HSE06 hybrid DFT gives CuIn5Se4S4 (F-43m) a computed E_gap of 0.22 eV. In the lab, CuIn5Se4S4 (phase not stated) shows a band gap of 1.3 eV (film, spray-pyrolysed).
r2SCAN meta-GGA predicts that He in an interstitial position (He_i) in Cu5Ge2 (Cmcm) (remark: with one Cu atom pushed out of its site, with the framework broken) has a binding energy Eb of one inserted He atom of -1.86 eV.
r2SCAN meta-GGA gives NiPd2 (I4/mmm) a magnetic moment of 0.54 μB per atom.
r2SCAN meta-GGA predicts that BaMg6Ag4 (P-6m2) has a crystallographic density Dx of 4.73 g/cm3, an E_hull (compound itself excluded from the hull) of 31 meV/atom, a cohesive energy of 2.33 eV/atom and a D(EF) of 0.62 per eV per atom.